wurtzite AlN with Mg on 4.17% of the cation sites and O on 4.17% of the anion sites, stress-free, one quasi-random Al46Mg2N46O2 cell, uniform polarization reversal through the layered hexagonal structure / r2SCAN meta-GGA / spontaneous polarization (half the charge switched along c) 131.4 μC/cm²
wurtzite GaN with Sc on 25% of the cation sites, (0001) film at +1% biaxial strain, one quasi-random Ga36Sc12N48 cell, uniform polarization reversal through the layered hexagonal structure / GGA-PBEsol / spontaneous polarization (half the charge switched along c) 116.6 μC/cm²
wz-GaN with a cation-site B concentration of 4.17%, (0001) layer under equibiaxial strain of -1%, one Ga$_{46}$B$_{2}$N$_{48}$ special quasi-random cell, domain-wall-free polarity inversion through the h-BN-like layered structure / GGA-PBEsol / spontaneous polarization (half the charge switched along c) 140.2 μC/cm²
wurtzite Al$_{0.75}$Sc$_{0.25}$N in which Zn replaces 4.17% of the cations and O replaces 4.17% of the anions, zero stress, single Al$_{34}$Sc$_{12}$Zn$_{2}$N$_{46}$O$_{2}$ SQS, homogeneous polarization switching via the nonpolar h-BN-like phase / DFT-LDA / spontaneous polarization (half the charge switched along c) 116.2 μC/cm²
wurtzite GaN with Sc on 33.3% of the cation sites, stress-free, one quasi-random Ga32Sc16N48 cell, uniform polarization reversal through the layered hexagonal structure / GGA-PBEsol / spontaneous polarization (half the charge switched along c) 116.8 μC/cm²
wz-ZnO with a cation-site Mg concentration of 50%, (0001) layer under equibiaxial strain of 0%, one Zn$_{24}$Mg$_{24}$O$_{48}$ special quasi-random cell, domain-wall-free polarity inversion through the h-BN-like layered structure / DFT-LDA / spontaneous polarization (half the charge switched along c) 82.6 μC/cm²
hexagonal wurtzite ZnO, (0001)-oriented film at +2% epitaxial strain, biaxial, uniform switching through the hexagonal layered (h-BN-type) phase / GGA-PBEsol / spontaneous polarization (half the charge switched along c) 77.3 μC/cm²
wz-Al$_{0.75}$Sc$_{0.25}$N with a cation-site B concentration of 12.5%, zero stress, single Al$_{30}$Sc$_{12}$B$_{6}$N$_{48}$ SQS, homogeneous polarization switching via the nonpolar h-BN-like phase / GGA-PBEsol / spontaneous polarization (half the charge switched along c) 112.7 μC/cm²
wurtzite AlN with Y on 33.3% of the cation sites, stress-free, one quasi-random Al32Y16N48 cell, uniform polarization reversal through the layered hexagonal structure / DFT-LDA / spontaneous polarization (half the charge switched along c) 105.6 μC/cm²
wurtzite Al0.75Sc0.25N with B on 8.33% of the cation sites, (0001) film at +3% biaxial strain, one quasi-random Al32Sc12B4N48 cell, uniform polarization reversal through the layered hexagonal structure / r2SCAN+rVV10 / spontaneous polarization (half the charge switched along c) 104.8 μC/cm² / mean travel of the anions relative to the cations 0.951 Å / effective charge of an anion over its travel -3.11 e
wurtzite Al0.75Sc0.25N with Ga on 16.7% of the cation sites, (0001) film at -3% biaxial strain, one quasi-random Al28Sc12Ga8N48 cell, uniform polarization reversal through the layered hexagonal structure / DFT-LDA / spontaneous polarization (half the charge switched along c) 137.4 μC/cm²
wz-Al$_{0.67}$Sc$_{0.33}$N with a cation-site Y concentration of 12.5%, zero stress, single Al$_{26}$Sc$_{16}$Y$_{6}$N$_{48}$ SQS, homogeneous polarization switching via the nonpolar h-BN-like phase / r2SCAN+rVV10 / spontaneous polarization (half the charge switched along c) 94.3 μC/cm² / mean travel of the anions relative to the cations 0.945 Å / effective charge of an anion over its travel -3.06 e
wurtzite Al0.67Sc0.33N with Ga on 8.33% of the cation sites, (0001) film at -3% biaxial strain, one quasi-random Al28Sc16Ga4N48 cell, uniform polarization reversal through the layered hexagonal structure / r2SCAN+rVV10 / spontaneous polarization (half the charge switched along c) 129.6 μC/cm² / mean travel of the anions relative to the cations 1.256 Å / effective charge of an anion over its travel -2.91 e
wz-Ga$_{0.75}$Sc$_{0.25}$N with a cation-site Y concentration of 2.08%, zero stress, single Ga$_{35}$Sc$_{12}$YN$_{48}$ SQS, homogeneous polarization switching via the nonpolar h-BN-like phase / r2SCAN+rVV10 / spontaneous polarization (half the charge switched along c) 119.9 μC/cm² / mean travel of the anions relative to the cations 1.209 Å / effective charge of an anion over its travel -3.00 e
wz-GaN with a cation-site B concentration of 8.33%, (0001) layer under equibiaxial strain of -2%, one Ga$_{44}$B$_{4}$N$_{48}$ special quasi-random cell, domain-wall-free polarity inversion through the h-BN-like layered structure / r2SCAN+rVV10 / spontaneous polarization (half the charge switched along c) 146.4 μC/cm² / mean travel of the anions relative to the cations 1.314 Å / effective charge of an anion over its travel -2.91 e
wz-GaN with a cation-site Sc concentration of 8.33%, (0001) layer under equibiaxial strain of -1%, one Ga$_{44}$Sc$_{4}$N$_{48}$ special quasi-random cell, domain-wall-free polarity inversion through the h-BN-like layered structure / DFT-LDA / spontaneous polarization (half the charge switched along c) 137.1 μC/cm²
wz-AlN with a cation-site Gd concentration of 8.33%, zero stress, single Al$_{44}$Gd$_{4}$N$_{48}$ SQS, homogeneous polarization switching via the nonpolar h-BN-like phase / r2SCAN meta-GGA / spontaneous polarization (half the charge switched along c) 127.1 μC/cm²
Zn-substituted wurtzite GaN, 6.25% on cation sites, with 2.08% of N sites vacant to compensate, zero stress, single Ga$_{45}$Zn$_{3}$N$_{47}$ SQS, homogeneous polarization switching via the nonpolar h-BN-like phase / GGA-PBEsol / spontaneous polarization (half the charge switched along c) 130.4 μC/cm²
wurtzite AlN in which Zn replaces 2.08% of the cations and O replaces 2.08% of the anions, zero stress, single Al$_{47}$ZnN$_{47}$O SQS, homogeneous polarization switching via the nonpolar h-BN-like phase / GGA-PBEsol / spontaneous polarization (half the charge switched along c) 133.0 μC/cm²
wz-AlN with a cation-site Gd concentration of 16.7%, (0001) layer under equibiaxial strain of -1%, one Al$_{40}$Gd$_{8}$N$_{48}$ special quasi-random cell, domain-wall-free polarity inversion through the h-BN-like layered structure / GGA-PBEsol / spontaneous polarization (half the charge switched along c) 125.4 μC/cm²
wz-AlN with a cation-site B concentration of 16.7%, (0001) layer under equibiaxial strain of +3%, one Al$_{40}$B$_{8}$N$_{48}$ special quasi-random cell, domain-wall-free polarity inversion through the h-BN-like layered structure / r2SCAN+rVV10 / spontaneous polarization (half the charge switched along c) 132.1 μC/cm² / mean travel of the anions relative to the cations 1.084 Å / effective charge of an anion over its travel -3.03 e
wurtzite Al0.67Sc0.33N with Mg on 2.08% of the cation sites and O on 2.08% of the anion sites, stress-free, one quasi-random Al31Sc16MgN47O cell, uniform polarization reversal through the layered hexagonal structure / GGA-PBEsol / spontaneous polarization (half the charge switched along c) 106.1 μC/cm²
wurtzite Al$_{0.67}$Sc$_{0.33}$N in which Mg replaces 4.17% of the cations and O replaces 4.17% of the anions, zero stress, single Al$_{30}$Sc$_{16}$Mg$_{2}$N$_{46}$O$_{2}$ SQS, homogeneous polarization switching via the nonpolar h-BN-like phase / GGA-PBEsol / spontaneous polarization (half the charge switched along c) 101.4 μC/cm²
wz-AlN with a cation-site Sc concentration of 16.7%, (0001) layer under equibiaxial strain of -2%, one Al$_{40}$Sc$_{8}$N$_{48}$ special quasi-random cell, domain-wall-free polarity inversion through the h-BN-like layered structure / r2SCAN+rVV10 / spontaneous polarization (half the charge switched along c) 134.5 μC/cm² / mean travel of the anions relative to the cations 1.224 Å / effective charge of an anion over its travel -2.93 e
wz-ZnO with a cation-site Mg concentration of 16.7%, (0001) layer under equibiaxial strain of +2%, one Zn$_{40}$Mg$_{8}$O$_{48}$ special quasi-random cell, domain-wall-free polarity inversion through the h-BN-like layered structure / r2SCAN meta-GGA / spontaneous polarization (half the charge switched along c) 74.5 μC/cm²
w-GaN with mutually compensating cation and nitrogen vacancies (2.08% and 2.08% of the respective sublattices), zero stress, Ga$_{47}$N$_{47}$ supercell, homogeneous polarization switching via the layered hexagonal phase / r2SCAN+rVV10 / spontaneous polarization (half the charge switched along c) 129.0 μC/cm² / mean travel of the anions relative to the cations 1.265 Å / effective charge of an anion over its travel -2.96 e
wz-AlN with a cation-site B concentration of 12.5%, zero stress, single Al$_{42}$B$_{6}$N$_{48}$ SQS, homogeneous polarization switching via the nonpolar h-BN-like phase / r2SCAN meta-GGA / spontaneous polarization (half the charge switched along c) 141.2 μC/cm²
wz-GaN with a cation-site Sc concentration of 50%, (0001) layer under equibiaxial strain of +2%, one Ga$_{24}$Sc$_{24}$N$_{48}$ special quasi-random cell, domain-wall-free polarity inversion through the h-BN-like layered structure / DFT-LDA / spontaneous polarization (half the charge switched along c) 77.7 μC/cm²
Mg-substituted wurtzite Al$_{0.75}$Sc$_{0.25}$N, 6.25% on cation sites, with 2.08% of N sites vacant to compensate, zero stress, single Al$_{33}$Sc$_{12}$Mg$_{3}$N$_{47}$ SQS, homogeneous polarization switching via the nonpolar h-BN-like phase / r2SCAN meta-GGA / spontaneous polarization (half the charge switched along c) 108.5 μC/cm²
wurtzite GaN with Gd on 25% of the cation sites, stress-free, one quasi-random Ga36Gd12N48 cell, uniform polarization reversal through the layered hexagonal structure / r2SCAN meta-GGA / spontaneous polarization (half the charge switched along c) 113.4 μC/cm²
wurtzite Al$_{0.67}$Sc$_{0.33}$N with oxygen substituted on 6.25% of anion sites and a compensating cation-vacancy concentration of 2.08% of cation sites, zero stress, single Al$_{31}$Sc$_{16}$N$_{45}$O$_{3}$ SQS, homogeneous polarization switching via the nonpolar h-BN-like phase / DFT-LDA / spontaneous polarization (half the charge switched along c) 105.0 μC/cm²
Hf$_{0.75}$Zr$_{0.25}$O$_{2}$ in the polar orthorhombic Pca2_1 phase, zero external stress, one special quasi-random Hf$_{24}$Zr$_{8}$O$_{64}$ cell, domain-wall-free switching with interchange of the spacer and polar layers / r2SCAN meta-GGA (remark: not checked against measurements) / spontaneous polarization (half the charge switched along c) 52.1 μC/cm²